DFT results

The band of the torsion of OH bonded to Hf (one mode per cell) at the reacting site after the step O-Hf(NEtMe)(OH)2* + H2O → O-Hf(OH)3* + HNEtMe (earlier: Hf(NEtMe)4 binds at O-H and loses NEtMe as HNEtMe, then H2O replaces the grafted group's NEtMe with OH, releasing HNEtMe (twice)) on (101)-oriented alpha-cristobalite SiO2 with 4.9 Q3 Si-OH surface sites per nm² (1.6 nm² per periodic cell) was studied in r2SCAN+rVV10 (remark: not checked against measurements; the product may have lower forms; less sure, as it couples to atoms that were held), where its IR band intensity per simulation cell (electric field along the surface normal) equals 25 km/mol.
Within GGA-PBEsol, the band of the Mo-O stretch of O bonded to Hf and Mo (one mode per cell) at the reacting site after the step MoCl5 → MoCl4* + Cl* on bare monoclinic HfO2 (-111) slab (1.3 nm² per periodic cell) (remark: not checked against measurements; the product may have lower forms) is found to have an IR band intensity per simulation cell (electric field along the surface normal) of 47 km/mol.
Within GGA-PBEsol, the band of the Ga-O stretch of OH bonded to Ga (one mode per cell) at the reacting site after the step O-SiH2(NEt2)* + H2O → O-SiH2(OH)* + HNEt2 (earlier: SiH2(NEt2)2 binds at O-H and loses NEt2 as HNEt2) on amorphous InGaZnO4 surface with 6.9 OH groups per nm² (1.2 nm² per periodic cell) (remark: not checked against measurements; one small patch, and a learned potential made the glass; the product may have lower forms; rough, from few k-points) is found to have an infrared intensity per cell, sum of the two in-plane polarizations of 63 km/mol.
The band of the umbrella of CH3 bonded to N (2 modes per cell) at the reacting site before the step N-Hf(NH2)(NEtMe)2* + NH3 → N-Hf(NH2)2(NEtMe)* + HNEtMe (earlier: Hf(NEtMe)4 binds at N-H and loses NEtMe as HNEtMe, then NH3 replaces the grafted group's NEtMe with NH2, releasing HNEtMe) on (0001) surface of β-Si3N4 bearing 6.0 NH2 and 6.0 NH per square nanometer (1.5 nm² per periodic cell) was studied in rev-vdW-DF2 (remark: not checked against measurements), where its IR band intensity per simulation cell (electric field along the surface normal) equals 0.2 km/mol.
The band of the bend of CH bonded to two C and Mo (mixed with the C-C stretch of CH bonded to two C and Mo; the higher in wavenumber of 2 such; one mode per cell) at the reacting site after the step RuCp2 → Ru(C5H5)* + C5H5* on pristine Mo(110) (1.1 nm² per periodic cell) was studied in r2SCAN+rVV10 (remark: not checked against measurements; the product may have lower forms), where its IR band intensity per simulation cell (electric field along the surface normal) equals 0.0 km/mol.
The band of the bend of GeH bonded to Ge and two Si (2 modes per cell) at the reacting site after the step SiH2Cl2(g) → SiHCl2* + H* (at two bonded surface atoms (bare Ge and bare Ge)) on (110)-oriented silicon with hydrogen surface termination outside the reaction site (1.3 nm² per periodic cell) was studied in r2SCAN+rVV10 (remark: not checked against measurements; the product may have lower forms), where its IR band intensity per simulation cell (electric field along the surface normal) equals 0.8 km/mol.